First-principles data

According to DFT-r2SCAN, Sc2SnTe (I-42d) has a density of 3.894 g/cm³, a mean distance to the nearest neighbour of 2.832 Å, a lattice constant a of 6.507 Å, a lattice constant c of 13.54 Å and a mean distance from the Sc site to its 4 nearest neighbours of 2.857 Å.